Computed values

Formula & System & Method & Remark & Result \\
\hline
(101)-oriented α-cristobalite SiO2 with a single-silanol surface concentration of 4.9 × 10¹⁴ cm⁻² & C atom (in a molecule with no bond to the surface; bonded to 3 H and O; one of 3 alike) of intact adsorbed SiPh(OMe)3, at a coverage of 0.61/nm² & HSE06 ΔSCF on r2SCAN+rVV10 geometries & not checked against measurements & core-level C 1s binding-energy shift (relative to C bonded to 3 H and O in gaseous SiPh(OMe)3) 0.33 eV \\
adsorbate-free 4H-SiC(11-20) surface & C atom (bonded to 3 H and Si; one of 3 alike) of intact adsorbed SiMe3Cl, at a coverage of 0.93/nm² & HSE06 ΔSCF on r2SCAN+rVV10 geometries & not checked against measurements; at best metastable, as a reacted form is lower & core-level C 1s binding-energy shift (relative to C bonded to 3 H and Si in gaseous SiMe3Cl) 0.04 eV \\